First-principles data

Calculations on MgCN2 [P63/mmc] (+4.5% shear strain between [1-100] and [0001]) with DFT (LDA) yield a theoretical band gap of 3.57 eV. With DFT-PBEsol, we obtain for B₄AlN₂As₃ [R3m] an energy of formation of -0.21 eV/atom. With r2SCAN+D3(BJ)-ATM, we obtain for Cd₄STe₃ [Pmm2] a mean electron mass of 0.10 m_e. With DFT-PBEsol, we obtain for CdP₄ [P2₁/c] a bulk modulus of 65 GPa.